MACE-MPA-0 (machine-learned potential) gives Ir<sub>2</sub>Ni in P-3m1 (-1% uniaxial strain along [11-20]) a lowest zone-center optical phonon frequency (negative if imaginary) of 89.36 cm-1.
DD-r²SCANH predicts that SnO in Pmn21 has a calculated minimum direct energy gap of 3.110 eV. Experiment gives SnO (P4/nmm) a smallest direct gap of 2.5 eV.
DFT (r2SCAN) gives Li6YLuSb4 in C2/m, monoclinic a lowest zone-center optical phonon frequency (negative if imaginary) of 62.83 cm-1.
M06-SX predicts that Ba<sub>2</sub>CaMgSe<sub>4</sub> in P2/m has a calculated E<sub>gap</sub> of 2.75 eV.
PET-OMat-S (machine-learned potential) gives Ba<sub>2</sub>MnO<sub>3</sub> in Immm a lowest zone-center optical phonon frequency (negative if imaginary) of 90.11 cm-1.
N12 gives In<sub>2</sub>Ir in Fm-3m a formation energy of -0.10 eV per atom.
DFT (PBEsol) predicts that Hg<sub>2</sub>MgN<sub>4</sub>W in I-42m has a lowest zone-center optical phonon frequency (negative if imaginary) of 48.68 cm-1.
hybrid DFT (HSE06) gives InZr<sub>4</sub> in I4/m a calculated E<sub>gap</sub> of 0.00 eV.